Calculated properties

We ran DFT-r2SCAN on tetragonal NiAu8 (No. 139) and found that its density of states within about 0.2 eV of the Fermi energy is 0.374 states/eV per atom. We ran DFT-PBEsol on Ti2NbCo3 (Amm2) (at 5 GPa) and found that its density of states within about 0.2 eV of the Fermi energy is 1.329 states/eV per atom, its spin polarisation near the Fermi level is -24.98 % and its largest local spin magnetic moment μ_spin is 0.977 μB. When hexagonal Ti3MoCo3Al (No. 187) is calculated with DFT-r2SCAN, the density of states within about 0.2 eV of the Fermi energy is 0.852 states/eV per atom. We ran vdW-DF on tetragonal HfZr4Zn5 (No. 123) (uniaxial [100] strain of -0.8%) and found that its density of states within about 0.2 eV of the Fermi energy is 0.297 states/eV per atom.